First-principles data

barium silver antimonide BaAgSb (space group I4_1md, No. 109), (100) slab, 7.1 Å thick film
functional: r2SCAN+SOC
remark: doubtful: it includes the strain energy of another functional's geometry
E_surf: 0.84 J/m2